Simulation summary

According to DFT-r2SCAN, ordered NiS0.5Se0.5 (space group P-6m2, no. 187) has a calculated band gap of 0.00 eV.
At the AM05 level, LaBaSi4 (space group P6/mmm, no. 191) (remark: doubtful: it includes the strain energy of another functional's geometry) shows a formation energy of -0.53 eV per atom.